| formula | space group | system | theory | result |
|---|---|---|---|---|
| CuAs$_2$O$_6$ | P-1, #2 | - | rev-vdW-DF2 | V/N 13.9 A^3/atom |
| GaAl$_2$ZnLa | I4mm, #107 | - | PBEsol | ΔE$_f$ -0.50 eV per atom |
| Cr4CoNiB4 | Pmmm | +2% biaxial strain in the (100) plane | PBEsol+DMFT | largest lasting magnetic moment of any d shell in the paramagnetic regime 0.258 Bohr magnetons; maximum instantaneous local moment of a d shell 1.954 Bohr magnetons; quasiparticle mass enhancement 1/Z 1.336 |
| Ga2TeSe2 | P1 | +2.4% biaxial strain in the (001) plane | HSEsol | calculated E$_g$^dir 1.859 eV |